DFT results

wurtzite aluminum nitride, Fe_Al, charge -1, 4 unpaired electrons, no free-carrier scattering, 1e20 defects/cm³, averaged over directions by HSE06 (partly with r²SCAN force constants) + T-matrix and Boltzmann transport (remark: the same calculation in r2SCAN missed its lab check on dopants that give free carriers; the defect's scattering is probably a little low; leaves out scattering by the defect's spin or reorientation) → lattice thermal conductivity (LTC) at T = 200 K 199 W m⁻¹ K⁻¹, lattice thermal conductivity (LTC) at T = 400 K 112 W m⁻¹ K⁻¹, lattice thermal conductivity (LTC) at T = 600 K 80.4 W m⁻¹ K⁻¹
rutile SnO2 (space group P42/mnm), Ta on Sn's site, charge +1, no free-carrier scattering, 1e20 defects/cm³, averaged over directions by r²SCAN + T-matrix and Boltzmann transport (remark: this method missed its lab check on dopants that give free carriers; the defect's scattering is probably a little low) → lattice thermal conductivity (LTC) at T = 200 K 56.5 W m⁻¹ K⁻¹, lattice thermal conductivity (LTC) at T = 400 K 27.6 W m⁻¹ K⁻¹, lattice thermal conductivity (LTC) at T = 600 K 18.4 W m⁻¹ K⁻¹
indium gallium zinc oxide (ZnInGaO4) (space group R3m), Co_In, ordered model, neutral, 1e20 defects/cm³, averaged over directions by HSE06 (partly with r²SCAN force constants) + T-matrix and Boltzmann transport (remark: the same calculation in r2SCAN missed its lab check; the real, disordered material conducts heat much less well) → lattice thermal conductivity (LTC) at T = 200 K 40.1 W m⁻¹ K⁻¹, lattice thermal conductivity (LTC) at T = 400 K 16.9 W m⁻¹ K⁻¹, lattice thermal conductivity (LTC) at T = 600 K 10.7 W m⁻¹ K⁻¹
C (space group Fd-3m), Zn on C's site, charge -2, no free-carrier scattering, 1e20 defects/cm³ by PBEsol (partly with r²SCAN force constants) + T-matrix and Boltzmann transport (remark: the same calculation in r2SCAN missed its lab check on dopants that give free carriers; from a small supercell, whose images affect the defect strongly) → lattice thermal conductivity (LTC) at T = 200 K 948 W m⁻¹ K⁻¹, lattice thermal conductivity (LTC) at T = 400 K 491 W m⁻¹ K⁻¹, lattice thermal conductivity (LTC) at T = 600 K 418 W m⁻¹ K⁻¹
diamond cubic Si (space group Fd-3m), Gd on Si's site, charge +1, Gd relaxed off the site, no free-carrier scattering, 1e20 defects/cm³ by r²SCAN + T-matrix and Boltzmann transport (remark: this method missed its lab check on dopants that give free carriers) → lattice thermal conductivity (LTC) at T = 200 K 57.7 W m⁻¹ K⁻¹, lattice thermal conductivity (LTC) at T = 400 K 37.5 W m⁻¹ K⁻¹, lattice thermal conductivity (LTC) at T = 600 K 29.1 W m⁻¹ K⁻¹
bixbyite In2O3 (space group Ia-3), interstitial Zn, charge +2, no free-carrier scattering, 1e20 defects/cm³ by HSE06 (partly with r²SCAN force constants) + T-matrix and Boltzmann transport (remark: the same calculation in r2SCAN missed its lab check on dopants that give free carriers; the defect's scattering is probably a little low) → lattice thermal conductivity (LTC) at T = 200 K 12.8 W m⁻¹ K⁻¹, lattice thermal conductivity (LTC) at T = 400 K 6.99 W m⁻¹ K⁻¹, lattice thermal conductivity (LTC) at T = 600 K 5.11 W m⁻¹ K⁻¹
α-aluminum oxide, Nb_Al, charge +2, no free-carrier scattering, 1e20 defects/cm³, averaged over directions by r²SCAN + T-matrix and Boltzmann transport (remark: this method missed its lab check on dopants that give free carriers; the defect's scattering is probably a little low; may not be converged in the phonon mesh) → lattice thermal conductivity (LTC) at T = 200 K 45.4 W m⁻¹ K⁻¹, lattice thermal conductivity (LTC) at T = 400 K 21.1 W m⁻¹ K⁻¹, lattice thermal conductivity (LTC) at T = 600 K 14.5 W m⁻¹ K⁻¹
3C-SiC (space group F-43m), K on Si's site, charge +1, 2 unpaired electrons, no free-carrier scattering, 1e20 defects/cm³ by HSE06 (partly with r²SCAN force constants) + T-matrix and Boltzmann transport (remark: the same calculation in r2SCAN missed its lab check on dopants that give free carriers; the defect's scattering is probably a little low; leaves out scattering by the defect's spin or reorientation; may not be converged in the phonon mesh) → lattice thermal conductivity (LTC) at T = 200 K 281 W m⁻¹ K⁻¹, lattice thermal conductivity (LTC) at T = 400 K 169 W m⁻¹ K⁻¹, lattice thermal conductivity (LTC) at T = 600 K 124 W m⁻¹ K⁻¹
monoclinic gallium(III) oxide, Al_Ga, tetrahedral Ga site, neutral, 1e20 defects/cm³, averaged over directions by HSE06 (partly with r²SCAN force constants) + T-matrix and Boltzmann transport (remark: the same calculation in r2SCAN missed its lab check) → lattice thermal conductivity (LTC) at T = 200 K 25.8 W m⁻¹ K⁻¹, lattice thermal conductivity (LTC) at T = 400 K 11.3 W m⁻¹ K⁻¹, lattice thermal conductivity (LTC) at T = 600 K 7.40 W m⁻¹ K⁻¹
zinc-blende GeSi (space group F-43m), Hf_Ge, ordered model, neutral, Hf relaxed off the site, 1e20 defects/cm³ by r²SCAN + T-matrix and Boltzmann transport (remark: this method missed its lab check; the real, disordered material conducts heat much less well) → lattice thermal conductivity (LTC) at T = 200 K 37.5 W m⁻¹ K⁻¹, lattice thermal conductivity (LTC) at T = 400 K 23.8 W m⁻¹ K⁻¹, lattice thermal conductivity (LTC) at T = 600 K 18.8 W m⁻¹ K⁻¹
BN (space group F-43m), F on N's site, charge +1, 1 unpaired electron, no free-carrier scattering, 1e20 defects/cm³ by HSE06 (partly with r²SCAN force constants) + T-matrix and Boltzmann transport (remark: the same calculation in r2SCAN missed its lab check on dopants that give free carriers; the defect's scattering is probably a little low; leaves out scattering by the defect's spin or reorientation; from a small supercell, whose images affect the defect strongly; rough, as an atom is too loosely held to be harmonic; rough, as its distortion may be an artifact of one k-point) → lattice thermal conductivity (LTC) at T = 200 K 335 W m⁻¹ K⁻¹, lattice thermal conductivity (LTC) at T = 400 K 306 W m⁻¹ K⁻¹, lattice thermal conductivity (LTC) at T = 600 K 269 W m⁻¹ K⁻¹
zinc-blende aluminum arsenide (space group F-43m), O_i, charge -2, no free-carrier scattering, 1e20 defects/cm³ by r²SCAN + T-matrix and Boltzmann transport (remark: this method missed its lab check on dopants that give free carriers; the defect's scattering is probably a little low) → lattice thermal conductivity (LTC) at T = 200 K 46.0 W m⁻¹ K⁻¹, lattice thermal conductivity (LTC) at T = 400 K 27.5 W m⁻¹ K⁻¹, lattice thermal conductivity (LTC) at T = 600 K 20.4 W m⁻¹ K⁻¹
m-hafnia, Li_i, charge +1, no free-carrier scattering, 1e20 defects/cm³, averaged over directions by HSE06 (partly with r²SCAN force constants) + T-matrix and Boltzmann transport (remark: the same calculation in r2SCAN missed its lab check on dopants that give free carriers; the defect's scattering is probably a little low; the host's anharmonic force constants fit less well than usual; rough, as an atom is too loosely held to be harmonic) → lattice thermal conductivity (LTC) at T = 200 K 18.3 W m⁻¹ K⁻¹, lattice thermal conductivity (LTC) at T = 400 K 8.86 W m⁻¹ K⁻¹, lattice thermal conductivity (LTC) at T = 600 K 6.06 W m⁻¹ K⁻¹
wurtzite beryllium oxide, Zn_Be, charge -2, no free-carrier scattering, 1e20 defects/cm³, averaged over directions by r²SCAN + T-matrix and Boltzmann transport (remark: this method missed its lab check on dopants that give free carriers; the defect's scattering is probably a little low) → lattice thermal conductivity (LTC) at T = 200 K 133 W m⁻¹ K⁻¹, lattice thermal conductivity (LTC) at T = 400 K 91.1 W m⁻¹ K⁻¹, lattice thermal conductivity (LTC) at T = 600 K 71.2 W m⁻¹ K⁻¹
B3 aluminum phosphide, Cu_i, charge +1, no free-carrier scattering, 1e20 defects/cm³ by PBEsol (partly with r²SCAN force constants) + T-matrix and Boltzmann transport (remark: the same calculation in r2SCAN missed its lab check on dopants that give free carriers; the defect's scattering is probably a little low) → lattice thermal conductivity (LTC) at T = 200 K 55.9 W m⁻¹ K⁻¹, lattice thermal conductivity (LTC) at T = 400 K 30.4 W m⁻¹ K⁻¹, lattice thermal conductivity (LTC) at T = 600 K 21.2 W m⁻¹ K⁻¹
cubic boron arsenide, boron vacancies, charge -3, no free-carrier scattering, 1e20 defects/cm³ by PBEsol (partly with r²SCAN force constants) + T-matrix and Boltzmann transport (remark: the same calculation in r2SCAN missed its lab check on dopants that give free carriers; from a small supercell, whose images affect the defect strongly; a lower structure may have been missed; this charge state may not be the stable one) → lattice thermal conductivity (LTC) at T = 200 K 154 W m⁻¹ K⁻¹, lattice thermal conductivity (LTC) at T = 400 K 90.6 W m⁻¹ K⁻¹, lattice thermal conductivity (LTC) at T = 600 K 70.8 W m⁻¹ K⁻¹
wurtzite gallium nitride (space group P6_3mc), Er_Ga, neutral, 1e20 defects/cm³, averaged over directions by r²SCAN + T-matrix and Boltzmann transport (remark: this method missed its lab check) → lattice thermal conductivity (LTC) at T = 200 K 132 W m⁻¹ K⁻¹, lattice thermal conductivity (LTC) at T = 400 K 80.8 W m⁻¹ K⁻¹, lattice thermal conductivity (LTC) at T = 600 K 60.1 W m⁻¹ K⁻¹
zinc-blende gallium antimonide, C_Ga, charge +1, no free-carrier scattering, 1e20 defects/cm³ by HSE06 (partly with r²SCAN force constants) + T-matrix and Boltzmann transport (remark: the same calculation in r2SCAN missed its lab check on dopants that give free carriers; the defect's scattering is probably a little low) → lattice thermal conductivity (LTC) at T = 200 K 41.0 W m⁻¹ K⁻¹, lattice thermal conductivity (LTC) at T = 400 K 22.0 W m⁻¹ K⁻¹, lattice thermal conductivity (LTC) at T = 600 K 14.7 W m⁻¹ K⁻¹
zinc-blende indium phosphide, I_P, charge +2, no free-carrier scattering, 1e20 defects/cm³ by r²SCAN + T-matrix and Boltzmann transport (remark: this method missed its lab check on dopants that give free carriers; the defect's scattering is probably a little low) → lattice thermal conductivity (LTC) at T = 200 K 25.6 W m⁻¹ K⁻¹, lattice thermal conductivity (LTC) at T = 400 K 14.8 W m⁻¹ K⁻¹, lattice thermal conductivity (LTC) at T = 600 K 10.6 W m⁻¹ K⁻¹
cubic indium arsenide (space group F-43m), Ge_As, charge -1, no free-carrier scattering, 1e20 defects/cm³ by r²SCAN + T-matrix and Boltzmann transport (remark: this method missed its lab check on dopants that give free carriers; the defect's scattering is probably a little low; the change in the bonds probably reaches beyond the atoms calculated; the host's gap nearly or wholly closes in this functional) → lattice thermal conductivity (LTC) at T = 200 K 34.1 W m⁻¹ K⁻¹, lattice thermal conductivity (LTC) at T = 400 K 15.4 W m⁻¹ K⁻¹, lattice thermal conductivity (LTC) at T = 600 K 9.43 W m⁻¹ K⁻¹
diamond-cubic germanium, H_i, charge +1, no free-carrier scattering, 1e20 defects/cm³ by HSE06 (partly with r²SCAN force constants) + T-matrix and Boltzmann transport (remark: the same calculation in r2SCAN missed its lab check on dopants that give free carriers; rough, as an atom is too loosely held to be harmonic) → lattice thermal conductivity (LTC) at T = 200 K 86.2 W m⁻¹ K⁻¹, lattice thermal conductivity (LTC) at T = 400 K 42.6 W m⁻¹ K⁻¹, lattice thermal conductivity (LTC) at T = 600 K 28.1 W m⁻¹ K⁻¹
magnesium oxide (MgO) (space group Fm-3m), Ag_Mg, charge -1, no free-carrier scattering, 1e20 defects/cm³ by PBEsol (partly with r²SCAN force constants) + T-matrix and Boltzmann transport (remark: the same calculation in r2SCAN missed its lab check on dopants that give free carriers; the defect's scattering is probably a little low) → lattice thermal conductivity (LTC) at T = 200 K 55.9 W m⁻¹ K⁻¹, lattice thermal conductivity (LTC) at T = 400 K 30.8 W m⁻¹ K⁻¹, lattice thermal conductivity (LTC) at T = 600 K 20.5 W m⁻¹ K⁻¹
cubic gallium phosphide, C_P, charge -1, no free-carrier scattering, 1e20 defects/cm³ by r²SCAN + T-matrix and Boltzmann transport (remark: this method missed its lab check on dopants that give free carriers; the defect's scattering is probably a little low) → lattice thermal conductivity (LTC) at T = 200 K 121 W m⁻¹ K⁻¹, lattice thermal conductivity (LTC) at T = 400 K 58.5 W m⁻¹ K⁻¹, lattice thermal conductivity (LTC) at T = 600 K 37.3 W m⁻¹ K⁻¹
ZB gallium arsenide, H_i, charge -1, no free-carrier scattering, 1e20 defects/cm³ by r²SCAN + T-matrix and Boltzmann transport (remark: this method missed its lab check on dopants that give free carriers; the defect's scattering is probably a little low) → lattice thermal conductivity (LTC) at T = 200 K 32.6 W m⁻¹ K⁻¹, lattice thermal conductivity (LTC) at T = 400 K 18.7 W m⁻¹ K⁻¹, lattice thermal conductivity (LTC) at T = 600 K 13.2 W m⁻¹ K⁻¹